Simulation summary

| Compound | Space group | System | Theory | Remark | Result |
|---|---|---|---|---|---|
| BaCaRuAlO6 | F-43m, #216 | - | LDA | not the ground state; doubtful: the cell and its end members may not have kept one structure | energy of mixing from Ba2RuAlO6 and Ca2RuAlO6 in the Fm-3m structure 26.52 meV/atom |
| CoGe2 | Fm-3m | - | r²SCAN | - | bulk modulus 138 GPa |
| Fe5Ge | P-3m1, #164 | (11-20) face, 6.0-Å-thick slab | PBEsol | - | net magnetic moment 1.90 μB/atom |
| Pb4CdS3Se2 | I4mm, #107 | - | r²SCAN | - | volume 26.7 Å³/atom |
| TaW2MoAs6 | Cm | neutral W vacancy (8-fold site), 30-atom cell, from the pure elements | LDA | doubtful: it includes the strain energy of another functional's geometry | formation energy 2.27 eV |
| Ca2Pd2In3 | C2/m, #12 | - | PBEsol | without LO-TO splitting | highest zone-center phonon frequency 187 cm-1 |
| A15 V3Pd | - | Ti atom occupying a Pd lattice site, on 1 of 8 sublattice sites | HSE06 | - | substitution energy -0.03 eV |
| Ag3CuIn4Te8 | P-4 | As substituting for Te (next to 1 Ag, 1 Cu and 2 In), 1 in 16 | PET-OMat-S (machine-learned potential) | - | substitution energy 0.79 eV |